Calculated properties

According to ωB97X-D3(BJ), the transition state of the gas-phase ligand exchange Ti(CH3)2Cp2 + Zn(C2H5)2 → Ti(C2H5)(CH3)Cp2 + Zn(C2H5)(CH3) (singlet path) has a bond-breaking Ti···C distance of 2.70 angstrom, a Mayer bond order (MBO) of the Ti–C bond being broken of 0.47, a bond-breaking Zn···C distance of 2.09 angstrom, a Mayer bond order (MBO) of the Zn–C bond being broken of 0.53, a forming Ti–C bond length of 2.62 angstrom and a Mayer's bond order for the nascent titanium-carbon bond of 0.49.

According to ωB97X-D3(BJ), the initial complex of Ti(CH3)Cl3 with AlCl3 on the gas-phase ligand-exchange pathway to TiCl4 + Al(CH3)Cl2 (total electron spin 0) has a Ti–C separation for the bond that undergoes scission in the reaction of 2.01 angstrom, a Mayer bond order of the reaction's scissile Ti–C bond of 1.24, an Al–Cl separation for the bond that undergoes scission in the reaction of 2.22 angstrom, a Mayer bond order of the reaction's scissile Al–Cl bond of 0.74, a Ti–Cl distance (bond formed in the reaction) of 2.45 angstrom and a Mayer bond order for the titanium–chlorine bond established in the course of the reaction of 0.59.